{"formula": "rhombohedral AuCa4Pd2", "sg": "R-3m", "xc": "DFT-r2SCAN", "cell volume per atom [Å^3/atom]": 25.4}
{"formula": "hexagonal B2Co3Nb", "sg": "P6/mmm", "xc": "DFT-HSE06", "E_f [eV atom⁻¹]": -0.13}
{"formula": "hexagonal Ag2Sn3Sr", "sg": "P6/mmm", "xc": "DFT-PBEsol", "remark": "without LO-TO splitting", "maximum zone-center phonon frequency (no LO-TO splitting) [cm^-1]": 173}
{"formula": "USn", "sg": "R-3m", "xc": "optB86b-vdW", "near-Fermi-level density of states (DOS, window half-width ≈ 0.2 eV) [states/eV per atom]": 2.218, "average band velocity magnitude at E_F [10⁵ m/s]": 2.227, "spin polarisation in the vicinity of the Fermi level [%]": 62.65, "largest single-site spin moment (m_max) [Bohr magnetons]": 1.933, "energy per atom referenced to the P4/mmm structure [meV/atom]": -16.14}
{"formula": "orthorhombic CoIr3", "sg": "Imm2", "case": "spin spiral, turn angle 120°", "xc": "DFT-r2SCAN", "net spin moment [μ_B/atom]": 0.00}
{"formula": "monoclinic CoFe2Mn3", "sg": "P2/m", "case": "-1.5% (010) biaxial strain, out-of-plane dimension fixed", "xc": "DFT-r2SCAN", "remark": "doubtful", "net spin moment [μ_B/atom]": 0.00}
{"formula": "trigonal CdSe3SnZn", "sg": "P3m1", "xc": "rMS-RPBEl", "cell volume per atom [Å^3/atom]": 23.1}
{"formula": "rhombohedral AgO2Y", "sg": "R-3m", "xc": "DFT (LDA)", "conduction-band effective mass [m_e]": 0.59}